DFT results

compound  space group  functional  remark  result
Pd₃Be  Cmcm  r²SCAN+SOC + Boltzmann transport  the same calculation in r2SCAN missed its lab check  phonon-limited resistivity at 295 K (along a) 3.86 μΩ cm; phonon-limited resistivity at 295 K (along b) 5.95 μΩ cm; phonon-limited resistivity at 295 K (along c) 8.11 μΩ cm; phonon-limited resistivity at 295 K (averaged over directions) 5.45 μΩ cm
Ni₃Sn₄  C2/m  PBEsol + Boltzmann transport  the same calculation in r2SCAN missed its lab check  phonon-limited resistivity at 295 K (xx, along a) 18.0 μΩ cm; phonon-limited resistivity at 295 K (yy, along b) 8.68 μΩ cm; phonon-limited resistivity at 295 K (zz) 16.1 μΩ cm; phonon-limited resistivity at 295 K (xz) 6.04 μΩ cm; phonon-limited resistivity at 295 K (averaged over directions) 12.0 μΩ cm